DFT results

GaY (Cmcm) by r²SCAN, from the Fermi surface => directionally averaged Drude plasma energy 3.26 eV